Simulation summary

As substituting for Si at the (110) twin boundary in MnP-type NiSi, one solute atom per 0.68 nm² | PBEsol (remark: not checked against measurements) | minimum segregation energy over all sites, relative to a substitutional site in bulk NiSi (negative if bound) -0.14 eV